First-principles data

SevenNet-l3i5 (machine-learned potential) gives B1 neptunium monosulfide a longitudinal sound velocity vl (polycrystalline) of 3.561 km s⁻¹, a transverse sound velocity vt of the polycrystalline aggregate of 1.796 km s⁻¹ and an elastic Debye temperature θD of 217.0 K.
DFT-PBEsol predicts that SbAs₃N₄O₄ (#1) has a longitudinal sound velocity vl (polycrystalline) of 3.861 km s⁻¹, a transverse sound velocity vt of the polycrystalline aggregate of 2.216 km s⁻¹ and an elastic Debye temperature θD of 289.2 K.
DFT-PBEsol predicts that Co₃Sc₆As₂P (#5) has a longitudinal sound velocity vl (polycrystalline) of 6.036 km s⁻¹, a transverse sound velocity vt of the polycrystalline aggregate of 3.338 km s⁻¹ and an elastic Debye temperature θD of 434.4 K.
DFT-PBEsol predicts that ordered Ti₄Al₁.₅Ga₁.₅ (#12) has a longitudinal sound velocity vl (polycrystalline) of 7.130 km s⁻¹, a transverse sound velocity vt of the polycrystalline aggregate of 4.429 km s⁻¹ and an elastic Debye temperature θD of 582.7 K.
DFT (LDA) predicts that antiperovskite SnBa₃O has a longitudinal sound velocity vl (polycrystalline) of 3.750 km s⁻¹, a transverse sound velocity vt of the polycrystalline aggregate of 2.206 km s⁻¹ and an elastic Debye temperature θD of 233.0 K.
DFT-PBEsol predicts that InAu₃Pd₃Sb (#6) has a longitudinal sound velocity vl (polycrystalline) of 3.659 km s⁻¹, a transverse sound velocity vt of the polycrystalline aggregate of 1.364 km s⁻¹ and an elastic Debye temperature θD of 179.3 K.
DFT-PBEsol gives double perovskite MoMgBa₂O₆ a longitudinal sound velocity vl (polycrystalline) of 6.243 km s⁻¹, a transverse sound velocity vt of the polycrystalline aggregate of 3.609 km s⁻¹ and an elastic Debye temperature θD of 506.8 K.
DFT-PBEsol gives Ir₃Ru₃Zr₂HfSc₃ (#44) a longitudinal sound velocity vl (polycrystalline) of 5.193 km s⁻¹, a transverse sound velocity vt of the polycrystalline aggregate of 2.760 km s⁻¹ and an elastic Debye temperature θD of 360.6 K.